When Cu2ZnSiSe2Te2 [Fmm2] is calculated with DFT-r2SCAN, the V/N is 24 Å^3/atom.
We ran DFT-r2SCAN on Ge5C [Imm2] and found that its V/N is 19 Å^3/atom.
When MgTiZn [P4/nmm] is calculated with DFT-HSE06, the V/N is 18 Å^3/atom.
When spinel GeSi$_{2}$N$_{4}$ (at a pressure of 5 GPa) is calculated with PBEsol+D3(BJ), the V/N is 9 Å^3/atom.